Computed values

NdO4Pt2 (space group P42/mmc, No. 131) was studied in r2SCAN+rVV10, from the Fermi surface, where its average Drude plasma frequency equals 3.42 eV.

Within PBE, from the Fermi surface, Ga2MgOs (space group P42/mnm, No. 136) is found to have an average Drude plasma frequency of 2.31 eV.